First-principles data

## gaseous NiBr(NH2)⁻, anion of: amidobromonickel
ωB97M-V//ωB97X-D3(BJ) results
ground-state spin multiplicity: 2

## elementary step *SiH3F → *SiH2F + *H on the Si/Ti-terminated (131) facet of TiSi2 (C54 structure, a < b < c)
r²SCAN+rVV10//rev-vdW-DF2 results
remark: the same calculation in rev-vdW-DF2 missed its lab check
activation barrier from the adsorbed reactant: 0.12 eV
energy of the transition state relative to the gas-phase reactant: -1.29 eV

## surface-bound CN on the mixed Al/Sc-terminated (111) plane of Al3Sc, 1.16 nm² cell
rev-vdW-DF2 results
remark: not checked against measurements; the surface itself rearranges
mean formation energy per adsorbate (0.9 per nm², against CH4(g), NH3(g) and H2(g)): 1.83 eV
mean formation energy per adsorbate (5.2 per nm², against CH4(g), NH3(g) and H2(g)): 2.11 eV

## H-terminated Si(001)-(2×1), reaction PH3(g) + H* → PH2* + H2(g) (exchange with a surface group; the two bonds swap partners) at a surface Ge atom next to Si, 2.36 nm² cell
ωB97M-V//r²SCAN+rVV10 with a CCSD(T) cluster correction results
remark: not checked against measurements
activation barrier (from the adsorbed state): 2.57 eV
transition-state energy (relative to the separated reactants): 2.29 eV
reverse barrier (from the adsorbed products): 2.61 eV
overall barrier (largest rise from any state to a later one, desorption included): 2.57 eV

## reaction Ti(N(CH3)2)3Cp(g) + 2 Al(CH3)2Cl(g) + 15/2 H2(g) → TiAl(s) + Al(CH3)Cl2(g) + 3 HCN(g) + 11 CH4(g)
CCSD(T) with measured sublimation enthalpies and rev-vdW-DF2's formation energy of the solid results
reaction enthalpy at 298 K: -2.92 eV

## amorphous mixed oxide of indium, gallium and zinc in the atomic proportions 4:1:1, In atom (with a share of the trapped electrons; neighbours O at 2.11, 2.14, 2.26 and 2.35 Å; H at 2.25 Å; nearest metal In at 2.90 Å; 1.99 Å from the defect) at an O vacancy holding one H (charge -1; as H on metal; the missing O was bonded to 4 In; nearest metals In at 1.8 Å, In at 2.0 Å, In at 2.6 Å, In at 2.8 Å and In at 3.4 Å)
DFT (r2SCAN) results
remark: a learned potential made the glass; it may ionize in a larger cell; metals trap two of the electrons, and in HSE06 such forms are almost never as stable as charge +1
gain of s electrons in the atom's sphere (relative to the same atom without the defect): 0.06

## the reaction OSiO* → SiO* + O* on Si-terminated tetragonal WSi2(112)
harmonic transition-state theory on RPBE//rev-vdW-DF2 results
remark: the surface itself rearranges
log10 of the forward rate constant in s⁻¹ (200 °C): 2.6
log10 of the forward rate constant in s⁻¹ (300 °C): 4.5
log10 of the forward rate constant in s⁻¹ (400 °C): 5.7
log10 of the backward rate constant in s⁻¹ (300 °C, per site at unit coverages): 10.6

## amorphous InGaZnO4, O atom (bonded to 2 In and 1 Ga; 2.68 Å from the defect) at an O vacancy holding one H (charge +1; as H on metal; the missing O was bonded to 3 In and 1 Zn; nearest metals Zn at 2.1 Å, In at 2.1 Å, In at 2.6 Å, In at 2.8 Å and Ga at 3.0 Å)
LAK on r²SCAN geometries results
remark: such values missed their lab check; a learned potential made the glass; the structure isn't a minimum in HSE06
quadrupole coupling C_Q of ¹⁷O: 5.94 MHz

## polar orthorhombic (Pca21) ZrO2 with Al on 6.25% of the cation sites and compensating vacancies on 1.56% of the O sites, (001) film at +1% biaxial strain, one quasi-random Zr30Al2O63 cell, lowest unconstrained path found for polarization reversal in 32 formula units
DFT (LDA) results
remark: not checked against measurements; the path passes a structure below both polar states
switching barrier: 19.4 meV per formula unit

## D022 Al3Ti(112) with 16.4 O atoms per nm², deposited at random and annealed, mean of 2 samples, 110 Å² surface cell
DFT (r2SCAN) results
remark: not checked against measurements
fraction of reflected electrons that keep their in-plane wavevector: 0.59
fraction of electrons reflected into another band: 0.33

## CH3C(CH2)CH3 adsorbed on the Mo (111) facet
optB88-vdW//rev-vdW-DF2 results
remark: the same calculation in rev-vdW-DF2 missed its lab check on binding energies
harmonic free energy of adsorption at 10 Pa (200 °C): -0.07 eV
harmonic free energy of adsorption at 10 Pa (300 °C): 0.20 eV
harmonic free energy of adsorption at 10 Pa (400 °C): 0.46 eV

## gaseous Zn(SiH3), name: (silyl)zinc
r²SCAN-D4//ωB97X-D3(BJ) results
remark: not checked against measurements
vertical ionization energy: 7.28 eV
adiabatic ionization energy: 7.04 eV
vertical electron affinity: 0.92 eV
adiabatic electron affinity: 1.21 eV
anion vertical detachment energy: 1.47 eV

## Pd5Bi2 (C2/m), r2SCAN structure, axes b < c < a
r²SCAN + Boltzmann transport with a constant relaxation time results
remark: this method missed its lab check on Hall coefficients for a constant mean free path
ordinary weak-field Hall coefficient at 295 K (negative if electron-like) (averaged over directions): 0.704 ×10⁻¹⁰ m³/C

## amorphous HfO2 with 6.7 OH per nm², bis(ethylcyclopentadienyl)ruthenium adsorbed on a full inhibitor layer of butanethiol (bound by BuSH + OH* → C4H9S* + H2O; 3.3 per nm²), less one molecule per cell,, 1.19 nm² cell
transition-state theory on optB88-vdW//r²SCAN+rVV10 results
remark: not checked against measurements; one patch of a glass that a learned potential made; with estimated vibrations
Arrhenius activation energy of molecular desorption (250 °C): 1.23 eV
log10 of the rate constant of molecular desorption in s⁻¹ (150 °C): 3.6
log10 of the rate constant of molecular desorption in s⁻¹ (250 °C): 6.4
log10 of the rate constant of molecular desorption in s⁻¹ (350 °C): 8.3

## the transition state in the aqueous cleavage of the Si-H bond of Si(SiH3)3-H (a cluster model of silicon) by water (helped by H3PO4), 3 further explicit waters, etchant at 1 mol/L, direct path with no adduct; at this point: Si-O forms, Si-H breaks and 4 H transfers
B3LYP-D4/C-PCM results
Si-H distance (bond to the leaving group): 1.817 Å
magnitude of the imaginary frequency: 1038 cm-1
Si-O distance (forming bond): 1.995 Å
angle between the forming bond and the bond to the leaving group: 178 degrees

## gas-phase reaction GaH2Ph → GaH + C6H6
transition-state theory on ωB97M-V//PBE0-D3(BJ) results
remark: not checked against measurements
log10 of the high-pressure rate constant in s⁻¹ (200 °C): -16.3
log10 of the high-pressure rate constant in s⁻¹ (300 °C): -11.1
log10 of the high-pressure rate constant in s⁻¹ (400 °C): -7.4

## a free-standing (111) film of 5 cation layers cut from polar orthorhombic (Pca21) Hf0.5Zr0.5O2, polar axis c, Hf and Zr in alternate planes, at +3% biaxial strain, bare
r²SCAN+rVV10 results
remark: not checked against measurements; the k-mesh can miss a band edge
electron affinity (from the bulk band edge, polarization's positive face): 2.37 eV
electron affinity (from the bulk band edge, polarization's negative face): 2.90 eV

## CH3CHO on Si-terminated CoSi2(111)
RPBE//rev-vdW-DF2 results
remark: the same calculation in rev-vdW-DF2 missed its lab check
adsorption energy (negative if bound): -0.19 eV
formation energy (against CH4(g), H2O(g) and H2(g)): 2.52 eV

## outward hopping of atomic H at the W(110) facet, 1.8 H atoms/nm², from its most stable site 2.15 to 4.3 Å deep to that up to 2.15 Å deep
rev-vdW-DF2 results
overall barrier (without zero-point energy): 0.42 eV
zero-point correction to the barrier: -0.04 eV
rate prefactor (300 °C): 1.1e+13 s⁻¹

## surface step SiClI(ads) → SiCl(ads) + I(ads) on CsCl-structured RuSi(110) with mixed Ru/Si termination
rev-vdW-DF2 results
remark: this method missed its lab check
activation barrier from the adsorbed reactant: 0.05 eV

## amorphous SiO2 with 4.1 OH/nm², reaction [C2H3O2]* + Hf(MeCp)2Me(OMe) → Me* + [C2H3O2]Hf(MeCp)2(OMe) (Hf(MeCp)2Me(OMe) = methoxo(methyl)bis(methylcyclopentadienyl)hafnium) at a full inhibitor layer of acetic acid (bound by AcOH + OH* → C2H3O2* + H2O; 3.4 per nm²), 1.45 nm² cell, gas at 10 Pa
transition-state theory on optB88-vdW//r²SCAN+rVV10 results
remark: not checked against measurements; an unconfirmed saddle; one patch of a glass that a learned potential made; the slab has a lower form; with estimated vibrations
log10 of the rate constant of the reaction from the adsorbed state in s⁻¹ (250 °C): -6.8

## F on O's site in amorphous Ga-Zn oxide (Ga:Zn = 5:1), at an O site originally bonded to Ga at 1.84 Å, Ga at 1.92 Å, Ga at 1.96 Å
HISS results
remark: a learned potential made the glass; not checked against measurements; one site in one model
reaction energy of filling the O vacancy (negative if favourable) (from ½F2, charge 0 when empty and +1 when filled, Fermi level at the conduction band minimum): -4.34 eV
reaction energy of filling the O vacancy (negative if favourable) (from ½F2, charge +2 when empty and +1 when filled, Fermi level at the conduction band minimum): -5.32 eV

## Si in place of one Cu atom in the top plane of the Cu(111) surface
r²SCAN+rVV10 on rescaled rev-vdW-DF2 geometries results
remark: the same calculation in rev-vdW-DF2 missed its lab check on pure metals
substitution energy (Si taken from solid Si, Cu returned to solid Cu): -0.73 eV
segregation energy (from the like site 4.1 Å deep, negative if this site is favored): -0.41 eV

## a-GaZnO (Ga:Zn = 1:2), O atom (bonded to 1 Ga and 3 Zn; 3.80 Å from the defect) (the lower in shift of 2 such) at interstitial H (charge +1; as a hydroxyl; nearest metals Ga at 2.4 Å, Zn at 2.5 Å, Zn at 2.5 Å, Zn at 2.6 Å and Zn at 2.8 Å)
DFT (r2SCAN) results
remark: not checked against measurements; a learned potential made the glass; includes a lasting rearrangement of the glass; without the cell's charged background, about 0.2 eV higher per unit of positive charge; with the core hole its sign may differ
initial-state O 1s binding-energy shift (relative to its element's mean in the defect-free film): 0.64 eV
initial-state O 1s binding-energy shift (relative to the same atom without the defect): 0.14 eV